Simulation summary

Crystal & Symmetry & Case & Method & Formation energy [eV per atom] \\
\hline
Zn$_{7}$S$_{4}$Se$_{3}$ & R3m, rhombohedral & R3m ordering, 43% unlike pairs & DFT (PBE) & -0.75 \\